With DFT-PBEsol, we obtain for the band of the antisymmetric Zr-O stretch of O bonded to Hf and two Zr (mixed with the skeletal bend at Hf bonded to three Cl and three O; one mode per cell) at the reacting site after the step O-H* + HfCl4 → O-HfCl3* + HCl on hydroxylated monoclinic ZrO2(001) (bridging OH density 7.5 nm⁻²) (1.1 nm² cell) (remark: not checked against measurements; the product may have lower forms; less sure, as it couples to atoms that were held; rough, from few k-points) an integrated IR absorption intensity per cell, summed over both in-plane polarisations of 230 km/mol.
Calculations on gaseous Ti(NMe2)3(OSiH3) (name: tris(dimethylamido)(siloxo)titanium) with binary-encounter-Bethe (BEB) theory on Hartree-Fock orbitals with an ωB97M-V threshold (remark: not checked against measurements) yield a maximum total electron-impact ionization cross section of 32.0 Å² and an electron impact energy at maximum σ_ion of 76 eV.
With LAK on r2SCAN geometries, we obtain for an O atom (bonded to 1 In and 3 Zn; 3.69 Å from the defect) at interstitial H (charge -1; as a hydroxyl; nearest metals Zn at 2.3 Å, Zn at 2.7 Å, Zn at 2.7 Å, Ga at 2.8 Å and In at 2.8 Å) in a-In–Ga–Zn–O with cation ratio In:Ga:Zn = 1:1:4 (remark: such values missed their lab check; a learned potential made the glass; metals trap two of the electrons, and in HSE06 such forms are almost never as stable as charge +1; includes a lasting rearrangement of the glass) a nuclear quadrupole coupling constant C_Q of ¹⁷O of -1.98 MHz.
With DFT-HSE06, we obtain for a vacancy on the germanium sublattice complexed with substitutional tungsten on the germanium site in argutite (GeO2) (in the lowest form on its migration path) (remark: not checked against measurements) a lowest eigenvalue of the elastic dipole tensor in charge state -2, with the Fermi level at the VBM (positive for lattice expansion) of 7.2 eV, an intermediate principal value of the elastic dipole tensor (positive = expansive) for charge state -2, Fermi level at the VBM of 19.3 eV and a maximum eigenvalue of the elastic dipole tensor P_ij for q = -2 and E_F = E_VBM (positive = expansive) of 19.3 eV.
With DFT-r2SCAN, we obtain for an O atom (bonded to 3 In and 1 Zn; 2.61 Å from the defect) at an O vacancy (charge +2; the missing O was bonded to 4 In; nearest metals In at 2.6 Å, In at 2.7 Å, In at 2.7 Å, In at 2.8 Å and Zn at 3.4 Å) in indium zinc oxide (amorphous, 1 In per 1 Zn) (remark: not checked against measurements; a learned potential made the glass; includes a lasting rearrangement of the glass; without the cell's charged background, about 0.2 eV higher per unit of positive charge; with the core hole its sign may differ) an initial-state chemical shift of the O 1s binding energy from its mean in the defect-free film of 0.56 eV and a change in the atom's initial-state O 1s binding energy on introducing the defect of 0.12 eV.
With r2SCAN+rVV10, we obtain for a ferroelectric Pca2_1 Hf0.5Zr0.5O2(111) film sandwiched between Ru(0001) electrodes under short-circuit conditions (6 cation planes thick, ordered alloy, hcp Ru strained to fit the film, abrupt single-domain model, polarization counted from cubic fluorite, with Mo in place of the metal of the electrode's first plane at its top interface, polarized toward the top interface, planes counted from the interface that the polarization points away from) (remark: not checked against measurements) an out-of-plane polar cation–anion displacement δ_z in cation plane 1 of 0.13 angstrom, an out-of-plane polar cation–anion displacement δ_z in cation plane 2 of 0.15 angstrom, an out-of-plane polar cation–anion displacement δ_z in cation plane 3 of 0.15 angstrom, an out-of-plane polar cation–anion displacement δ_z in cation plane 4 of 0.15 angstrom, an out-of-plane polar cation–anion displacement δ_z in cation plane 5 of 0.14 angstrom and an out-of-plane polar cation–anion displacement δ_z in cation plane 6 of 0.10 angstrom.
Calculations on the band of the O-H stretch of hydrogen-bonded OH bonded to Si (the lower in wavenumber of 2 such; one mode per cell) at the reacting site after the step (O)2Hf(NEtMe)2* + H2O → (O)2Hf(NEtMe)(OH)* + HNEtMe (earlier: Hf(NEtMe)4 binds at O-H and loses NEtMe as HNEtMe, then the grafted group loses NEtMe as HNEtMe to another O-H) on amorphous SiO2 slab bearing 4.1 OH per square nanometer of surface (1.5 nm² cell) with DFT-PBEsol (remark: such values missed their lab check in r2SCAN+rVV10; one small patch, and a learned potential made the glass; the product may have lower forms) yield a harmonic normal-mode frequency of 3084 1/cm.
Calculations on a silicon-on-carbon antisite complexed with substitutional germanium on the silicon site in 4H-SiC (on the hexagonal site of Si and the quasi-cubic site of C, net spin 1 μB at charge +1 and 0 μB at charge 0) with DD-r2SCAN (remark: the same atoms are lower as another defect; such barriers missed their lab check, and real ones can be far lower) yield an activation barrier for capture of a hole at charge 0, Marcus model of 0.01 eV.
Calculations on gaseous GeHI2 (name: diiodogermyl radical) with G0W0@ωB97X-D3(BJ)//ωB97X-D3(BJ) (remark: not checked against measurements) yield an E_B of occupied level 7 (numbered from the HOMO, degenerate levels grouped) of 12.0 eV, an E_B of occupied level 8 (numbered from the HOMO, degenerate levels grouped) of 12.3 eV, an E_B of occupied level 9 (numbered from the HOMO, degenerate levels grouped) of 12.8 eV, an E_B of occupied level 10 (numbered from the HOMO, degenerate levels grouped) of 16.8 eV, an E_B of occupied level 11 (numbered from the HOMO, degenerate levels grouped) of 17.4 eV and an E_B of occupied level 12 (numbered from the HOMO, degenerate levels grouped) of 21.2 eV.
Calculations on the Ga_As defect near the Al2O3/In0.5Ga0.5As(001) interface with cation termination (4.7 Å into the In0.5Ga0.5As from interface 2, the lower cation-terminated (001) face of In0.5Ga0.5As against Al2O3, at a site bonded to 2 Ga + 2 In) with DFT-HSE06 (remark: one site in one model; one charge is only metastable; not converged with the cell's size; this method missed its lab check; includes rebonding) yield a vertical transition level relative to the valence band maximum of In0.5Ga0.5As, q = +2 → +1 of 0.21 eV, a reorganization energy in the final charge state, q = +2 → +1 of 0.45 eV and a ΔQ = (Σ m_i ΔR_i²)^½ between charge states +2 and +1 of 5.3 amu^½ Å.
With one-shot HSE06 on r2SCAN+rVV10 orbitals and geometries, we obtain for a freestanding Hf0.5Zr0.5O2 membrane with (101) faces and 6 cation layers, derived from the tetragonal P42/nmc polymorph (indexed on a 3.6 × 3.6 × 5.2 Å cell, Hf and Zr in alternate planes, with 2 H2O taken up on each face, doped with 1 Si for Hf per 45 Å² cell, dopants in the outermost cation layer at the face with the higher vacuum level before doping) (remark: not checked against measurements) an E_sol (α-cristobalite in, m-HfO2 out) of 0.585 eV per Si.
With optB88-vdW//rev-vdW-DF2, we obtain for the reaction Rh(CH2CHCH2)(CO)2* → Rh(CH2CHCH2)(CO)* + CO* on Si-terminated MnP-type RhSi(011) (axes b < a < c) precovered with 7.6 I per nm² (1.58 nm² cell) (remark: the same calculation in rev-vdW-DF2 missed its lab check on clean surfaces' barriers) an apparent activation barrier, referenced to the gas-phase reactant of 0.33 eV.